{"formula": "In3AlO6", "sg": "P-6m2", "case": "P on the O site (next to 4 In), site fraction 1/18", "xc": "DFT (PBEsol)", "substitutional energy [eV]": 4.96}
{"formula": "Sr2NiAuN", "sg": "P4/mmm", "case": "neutral vacant N site, pure-element reservoirs, 30-atom supercell", "xc": "OFR2", "remark": "doubtful: it includes the strain energy of another functional's geometry", "formation enthalpy [eV]": 3.21}
{"formula": "Nb3WSeTe7", "sg": "Cm", "xc": "rMS-RPBEl", "electronic density of states near the Fermi level (within about 0.4 eV) [states/eV per atom]": 0.628}
{"formula": "Bi5SbS9", "sg": "Cm", "xc": "rev-vdW-DF2", "ΔEf [eV/atom]": -0.45}
{"formula": "IrNi5", "sg": "Amm2", "case": "(010) surface, 3.8 Å film", "xc": "HSE06 hybrid DFT", "magnetic moment [μ_B/atom]": 1.05}
{"formula": "PdSnSe4", "sg": "C2/m", "case": "isolated sheet, thickness of 4 layers", "xc": "SCAN+rVV10", "electron affinity χ [eV]": 5.11}
{"formula": "Ti2NbZn3", "sg": "P4/mmm", "case": "Zr on the Ti site, site fraction 1/8", "xc": "r2SCAN meta-GGA", "electronic density of states near the Fermi level (within about 0.4 eV) [states/eV per atom]": 0.776}
{"formula": "Ag3Cu", "sg": "P4/mmm", "case": "neutral vacant Cu site, supercell of 32 atoms", "xc": "r2SCAN meta-GGA", "remark": "doubtful", "electronic density of states near the Fermi level (within about 0.4 eV) [states/eV per atom]": 0.291}
{"formula": "Mg3HgZn4Te8", "sg": "P3m1", "xc": "HSE06 hybrid DFT", "theoretical largest energy gap near the Fermi level [eV]": 1.461, "theoretical E_LUMO − E_HOMO [eV]": 1.461}
{"formula": "TiCo4Au", "sg": "F-43m", "case": "Nb on the Ti site, site fraction 1/4", "xc": "DFT (PBEsol)", "remark": "doubtful: two programs disagree under PBEsol", "total magnetic moment per cell [μ_B]": 19.06}
{"formula": "Co2Si", "sg": "Pnma", "case": "Pd substituting for Co (site 2 of 2), 1 in 16", "xc": "DFT (PBEsol)", "electronic density of states near the Fermi level (within about 0.4 eV) [states/eV per atom]": 0.951, "spin polarisation near the Fermi level [%]": -7.31, "total magnetic moment per cell [μ_B]": 4.194, "highest spin moment of any atom [μ_B]": 0.416}
{"formula": "CuAg3Cd2Ge2S4Se4", "sg": "C2", "xc": "r2SCAN meta-GGA", "average volume per atom [Å^3/atom]": 23.8}
{"formula": "Pt3Cu2Al2", "sg": "R3m", "xc": "r2SCAN meta-GGA", "length of lattice vector a [Å]": 2.806, "unit-cell parameter c [Å]": 43.55}
{"formula": "La8GeTe4S3", "sg": "R-3m", "xc": "r2SCAN meta-GGA", "length of lattice vector a [Å]": 8.725, "unit-cell parameter c [Å]": 22.20}
{"formula": "YbCoIn5", "sg": "P4/mmm", "case": "neutral Co interstitial, 28-atom cell, from the pure elements", "xc": "HSE06 hybrid DFT", "remark": "doubtful: it includes the strain energy of another functional's geometry", "formation enthalpy [eV]": -0.63}
{"formula": "TiNb3CN3", "sg": "Pm-3m", "case": "neutral Nb-on-Ti antisite, 32-atom cell", "xc": "r2SCAN meta-GGA", "average displacement of first-nearest-neighbor atoms away from the defect site [Å]": 0.057, "maximum atomic displacement in the host lattice [Å]": 0.057}
{"formula": "SrSnO3", "sg": "Imma", "case": "Si on the O site (3-fold site), site fraction 1/18", "xc": "PBEsol+D3(BJ)", "remark": "doubtful: it includes the strain energy of another functional's geometry", "substitutional energy [eV]": 7.93}
{"formula": "Sr2Ag4BiSb3", "sg": "P-4m2", "case": "Pb substituting for Sb (4-fold site), 1 in 12", "xc": "DFT (PBEsol)", "electronic density of states near the Fermi level (within about 0.4 eV) [states/eV per atom]": 0.252}
{"formula": "Sr3Pt4Ge2", "sg": "C2/m", "xc": "DFT (PBEsol)", "remark": "without LO-TO splitting", "maximum zone-center phonon frequency (no LO-TO splitting) [cm-1]": 237}
{"formula": "HgPF6Br", "case": "In substituting for Hg in a sheet, 25% In", "xc": "DFT (PBEsol)", "geometric thickness (center to center of the outermost atoms) [Å]": 4.642, "⟨d⟩ from the doped site to its 6 NNs [Å]": 2.312, "relative change in area per atom [%]": 1.866}
{"formula": "FrLuSe2", "sg": "R-3m", "xc": "r2SCAN meta-GGA", "hole conductivity effective mass (directional harmonic mean) [m_0]": 0.438}
{"formula": "NaAuO2", "sg": "Cmcm", "case": "Co on the Au site, site fraction 1/8", "xc": "r2SCAN meta-GGA", "substitutional energy [eV]": -2.43}
{"formula": "BaTiO3", "sg": "P2_1/m", "case": "Sc on the Ba site, site fraction 1/6", "xc": "r2SCAN meta-GGA", "total magnetic moment per cell [μ_B]": 1, "highest spin moment of any atom [μ_B]": 0.390}
{"formula": "Pb4SnSSe4(100)", "sg": "I4/m", "case": "4.8 Å thick film", "xc": "HSE06 hybrid DFT", "theoretical band gap [eV]": 0.80}